Computed values

Task: estimate the r2SCAN+D3(BJ) result for ScO₂ (C2/m, No. 12) (under biaxial strain of +1.2% in the (001) plane).
Answer: volume 10.6 Å³/atom

Q: What does MACE-MPA-0 (machine-learned potential) give for BaCr₄InO₇ (F4̄3m, No. 216)?
A: The volume is 14.7 Å³/atom.

Q: What does MACE-MPA-0 (machine-learned potential) give for ZrGeSiN₄ (Imma, No. 74) (under biaxial strain of +1% in the (001) plane)?
A: The volume is 11.1 Å³/atom.

Q: What does WC give for Bi₂Ir₂O₇ (Fd3̄m, No. 227) (under biaxial strain of +0.75% in the (111) plane)?
A: The volume is 12.6 Å³/atom.